Calculated properties

| Crystal | Space group | Case | Method | Result |
|---|---|---|---|---|
| Ge₄HfTa | C2/m, no. 12 | - | PBEsol | DOS near E_F (about ±0.2 eV) 0.445 states/eV per atom; shear modulus (VRH average) 94.50 GPa; aggregate Young's modulus Y (VRH) 230.3 GPa; polycrystalline Poisson's ratio ν (Hill average) 0.218; aggregate compressional wave velocity V_P 4.935 km s⁻¹; transverse wave speed c_T in a polycrystalline solid 2.962 km s⁻¹ |
| MgPt₂Si | I4/mmm, no. 139 | on the lattice of MgPt2Ga | SCAN+rVV10 | DOS near E_F (about ±0.2 eV) 0.570 states/eV per atom; Fermi velocity averaged over the Fermi surface 4.579 10⁵ m/s |
| Co₂SiZn₂ | P3̄m1, no. 164 | - | r²SCAN | DOS near E_F (about ±0.2 eV) 0.527 states/eV per atom; unscreened plasma energy averaged over polarisation directions 4.650 eV; in-plane Drude plasma frequency 5.242 eV; Drude plasma energy ħω_p along the c axis 3.147 eV; ⟨ρλ⟩ (orientational average) 12.34 10⁻¹⁶ Ω m²; ρλ figure of merit for basal-plane transport 10.04 10⁻¹⁶ Ω m² |
| C₅HfSi₄ | Cm, no. 8 | on the lattice of GeSi4C5 | HISS+SOC | DOS near E_F (about ±0.2 eV) 0.213 states/eV per atom |
| AlC₂Hf | P4/mmm, no. 123 | -2.4% uniaxial strain along [001] | vdW-DF-cx | DOS near E_F (about ±0.2 eV) 0.588 states/eV per atom; Fermi velocity averaged over the Fermi surface 4.490 10⁵ m/s; E(ε) − E(0) 6.886 meV/atom; uniaxial stress (+ tensile, − compressive) -8.368 GPa |
| Ge8SiC | Imm2 | -1.2% biaxial strain in the (001) plane | PBEsol | DOS near E_F (about ±0.2 eV) 0.104 states/eV per atom; E(ε) − E(0) 2.749 meV/atom; average in-plane stress (tensile positive) -1.852 GPa |
| CuMo | Pmma, no. 51 | - | r²SCAN+rVV10 | DOS near E_F (about ±0.2 eV) 0.683 states/eV per atom; Fermi velocity averaged over the Fermi surface 3.961 10⁵ m/s |
| C₂Ti₃ | P3̄m1, no. 164 | - | TM | DOS near E_F (about ±0.2 eV) 0.649 states/eV per atom |